Task: estimate the r²SCAN result for an O atom (bonded to 1 Ga and 2 Zn; 3.59 Å from the defect) at interstitial H (charge +1; as a hydroxyl; nearest metals Zn at 2.4 Å, In at 2.5 Å, Zn at 2.8 Å, Zn at 2.9 Å and Ga at 3.2 Å) in amorphous InGaZnO4 of low density (4.75 g/cm³) (remark: such values missed their lab check; a learned potential made the glass; includes a lasting rearrangement of the glass).
Answer: ¹⁷O QCC (C_Q) 5.20 MHz and ηQ 0.33